Task: estimate the r2SCAN+rVV10 result for the etch step *HfF4 + *O + HF(g) + HF(g) → *HfF4-F + *O-H + HF(g) (HF splitting its H-F bond over HfF4 and O, with a second HF as the proton's relay) on m-HfO$_2$($\bar{1}$11) fluorinated to 18.3 F per nm² (at a site where one Hf atom starts bonded to O at 1.96, O at 1.98, O at 2.22, F at 2.01, F at 2.05, F at 2.14, F at 2.34 Å, 1.31 nm² cell) (remark: the surface is metastable, as it has a lower form).
Answer: r(Hf-F) at the TS, bond formed 2.05 Å, r(F-H) at the TS, bond formed 1.02 Å, r(O-H) at the TS, bond formed 1.15 Å, r‡(F-H), shorter of two cleaved bonds 1.24 Å, r‡(F-H), longer of two cleaved bonds 1.32 Å and ν$_{imag}$ of the transition state (lower bound) 362 cm^-1